Computed values

crystal & space group & case & method & remark & result \\
\hline
hafnium titanium oxide (HfTi2O) & Cmmm, orthorhombic & - & BEEF-vdW & - & formation energy -1.42 eV per atom \\
InGaNAs & P3m1 & - & optB88-vdW & - & volume 20.0 Å³ per atom \\
GeSi4C4Sn & P3m1, trigonal & - & GGA-PBEsol & - & lattice constant a 3.267 Å; lattice constant c 14.08 Å; density 4.489 g/cm³; mean distance to the nearest neighbour 1.944 Å \\
strontium gallium aluminum telluride (SrGaAlTe4) & P4/nbm, tetragonal & - & r²SCAN+D3(BJ)-ATM & - & electron effective mass 0.26 electron masses \\
potassium magnesium silver telluride (KMgAgTe2) & I-4m2, tetragonal & - & HSE & - & calculated band gap 2.19 eV \\
H2AlCoO4 & Cm & - & HSE & doubtful: it includes the strain energy of another functional's geometry & energy of mixing from HCoO2 and HAlO2 in the Cmc21 structure -3.411 meV/atom \\
Ga3AlSbAs3 & Amm2, orthorhombic & - & r²SCAN & - & formation energy -0.39 eV per atom \\
Ag2ScSn & P4/mmm & - & r²SCAN & - & calculated band gap 0.00 eV \\
RbCdF2Cl & P4mm, tetragonal & - & GGA-PBEsol & - & volume 22.5 Å³ per atom \\
Y4PSb3 & Cmmm, orthorhombic & - & HSE & - & formation energy -1.48 eV per atom \\
magnesium indium oxide (Mg2In2O5) & R3m, rhombohedral & - & SCAN+rVV10 & doubtful & hole mass (harmonic mean over directions) 2.464 m_e \\
CrAu2 & Fmmm & - & PBEsol+SOC & - & density of states within about 0.4 eV of the Fermi level 0.557 states/eV per atom; largest spin moment on one atom 3.329 μB; largest orbital moment on one atom, in size 0.005 μB \\
Cd2P2O7 & C2/m, monoclinic & - & r²SCAN & - & hole mass (harmonic mean over directions) 1.470 m_e \\
Ag3NbSeTe3 & R3m, rhombohedral & - & PET-OMat-S (machine-learned potential) & - & volume 27.2 Å³ per atom \\
Hf3Au2 intermetallic & I4/mmm, tetragonal & - & r²SCAN & - & lowest optical phonon at the zone centre (negative if imaginary) 79.65 cm⁻¹ \\
NbAgCu4 & F-43m & - & GGA-PBEsol & - & Poisson's ratio (Hill average) 0.306; longitudinal speed of sound in a polycrystal 5.404 km/s; transverse speed of sound in a polycrystal 2.858 km/s; elastic Debye temperature 403.7 K \\
Sn2GeSi & Pmm2 & -2.25% uniaxial strain along [010], other dimensions held & HSE & - & density of states within about 0.2 eV of the Fermi level 0.017 states/eV per atom \\
Zr4AsO2S & P-6m2, hexagonal & - & r²SCAN & - & formation energy -1.91 eV per atom \\
Rh2ZnIn & P4/mmm & - & PET-OMat-S (machine-learned potential) & without LO-TO splitting & highest zone-center phonon 196 cm⁻¹ \\
CaMoN2 & P63/mmc & - & SevenNet-0 (machine-learned potential) & - & volume 10.7 Å³ per atom \\
scandium carbide (Sc3C2) & P-3m1, trigonal & at p = 5 GPa & WC & - & density of states within about 0.2 eV of the Fermi level 0.601 states/eV per atom \\
RbNaZn2P2 & P-3m1 & - & r²SCANh+SOC & - & calculated band gap 1.78 eV \\
CdHg5Se2Te4 & Cm, monoclinic & at p = 2 GPa & r²SCAN & - & volume 32.0 Å³ per atom \\
InAsS3 & Cmc21 & - & r²SCAN+D3(BJ) & without LO-TO splitting & highest zone-center phonon 346 cm⁻¹ \\